First-principles data

When gaseous SiI3N(C(CH3)(NCH(CH3)2))(CH(CH3)2) is calculated with PBE0-D3(BJ), the permanent dipole moment is 7.47 D, the HOMO energy is -6.51 eV, the calculated HOMO–LUMO separation is 5.00 eV, the zero-point vibrational energy is 655.7 kJ/mol and the entropy S°(T) at T = 298 K is 620 J/(mol K). When the surface reaction TiI2(a) → TiI(a) + I(a) on the Si termination of TiSi(210) (unit cell axes b < c < a) is calculated with harmonic transition-state theory on r²SCAN+rVV10//rev-vdW-DF2 (remark: the same calculation in rev-vdW-DF2 missed its lab check on barriers), the log₁₀ of the forward rate constant kf (s⁻¹) at 200 °C is 0.8, the log₁₀ of the forward rate constant kf (s⁻¹) at 300 °C is 2.9, the log₁₀ of the forward rate constant kf (s⁻¹) at 400 °C is 4.4 and the log₁₀(k_−1/s⁻¹), reverse step, per site with θ = 1 for each reacting adsorbate, T = 300 °C is 10.2. When the gas-phase reaction SiHCl3 → SiCl3 + H is calculated with r²SCAN+rVV10//PBE0-D3(BJ) (remark: not checked against measurements), the ΔH_rxn at 298 K is 363.2 kJ/mol. When a free-standing (101) film of 2 cation layers cut from rutile (P42/mnm) TiO2 (bare) is calculated with PBEsol on r²SCAN+rVV10 geometries (remark: not checked against measurements; these methods wrongly put other TiO2 phases below rutile), the total energy referenced to the bulk rutile structure (space group P42/mnm) is 774.4 meV per cation. When a single gas-phase pair of neutral Kr and Zr atoms (for the lowest-energy unrestricted determinant found) is calculated with scalar-relativistic ωB97M-V (remark: unlike r2SCAN's), the net number of unpaired electrons at 0.9 Å is 2, the net number of unpaired electrons at 1.3 Å is 2, the net number of unpaired electrons at 1.4 Å is 2, the net number of unpaired electrons at 1.5 Å is 2, the net number of unpaired electrons at 1.6 Å is 2 and the net number of unpaired electrons at 2.2 Å is 2. When an In atom (neighbours O at 2.09, 2.14, 2.20, 2.28 and 2.31 Å; H at 1.83 Å; nearest metal Zn at 3.00 Å; 1.83 Å from the defect) at an O vacancy holding one H (charge -1; as H on metal; the missing O was bonded to 3 In and 1 Zn; nearest metals Zn at 1.7 Å, In at 2.0 Å, In at 2.3 Å, In at 2.3 Å and Zn at 3.0 Å) in InGaZnO4 with an amorphous structure is calculated with HSE06 ΔSCF on r²SCAN geometries (remark: not checked against measurements; a learned potential made the glass; it may ionize in a larger cell; metals trap two of the electrons, and in HSE06 such forms are almost never as stable as charge +1; without the cell's charged background, about 0.2 eV higher per unit of positive charge), the XPS chemical shift ΔEb of the In 3d level relative to its mean in the defect-free film is -0.36 eV. We ran DD-RSH-CAM on boron replacing nitrogen in ScAl7N8 in Cm, monoclinic (ordered alloy, Wyckoff position 2a, coordinated by 4 Al at an average distance of 1.94 Å) and found that its emission linewidth at 300 K for hole capture by the -1 charge state is 0.58 eV. We ran rev-vdW-DF2 on cleavage of hydrogen from surface-bound C2H5, with C2H4 and H both staying adsorbed, on C54-TiSi2(111) terminated by silicon and found that its transition-state C–H bond length for the bond being broken is 1.83 Å, its imaginary frequency of the transition state (magnitude, rigid slab) is 366 1/cm, its net Bader charge of the adsorbate at the transition state is -1.31 e and its zero-point energy contribution to the forward activation barrier is -0.15 eV. We ran scalar-relativistic r²SCAN on an isolated pair of neutral Sc and I atoms (lowest electronic state found, relative to the separate atoms) (remark: not checked against measurements) and found that its E_int at R = 0.25 Å is 11306.6 eV, its E_int at R = 0.3 Å is 7306.0 eV, its E_int at R = 0.35 Å is 4933.9 eV, its E_int at R = 0.4 Å is 3468.7 eV, its E_int at R = 0.45 Å is 2526.3 eV and its E_int at R = 0.5 Å is 1883.9 eV. We ran LAK on titanium diarsenide in Pnnm, orthorhombic (geometry optimized at the r²SCAN level, axis convention c < a < b) and found that its ⟨vF⟩ is 3.67 ×10⁵ m/s. We ran CCSD(T)//ωB97X-D3(BJ) on Mo–C2H4 bond cleavage in gas-phase Mo(C2H4) (remark: not checked against measurements) and found that its 0 K bond dissociation energy is 0.72 eV. When the etch step *PtF + *F → PtF2(g) (the Pt is an adatom, and takes F from the terrace) on Pt(111) + 3.7 F nm⁻² (terrace) (1.07 nm² surface cell) is calculated with transition-state theory on rev-vdW-DF2//r²SCAN+rVV10 (remark: not checked against measurements; a higher saddle may lie on the way; its electronic state is in doubt; the products lie above the transition state), the log10[k(25 °C)/s⁻¹] for crossing the barrier is 7.7, the log10[k(250 °C)/s⁻¹] for crossing the barrier is 9.6 and the log10[k(600 °C)/s⁻¹] for crossing the barrier is 10.6.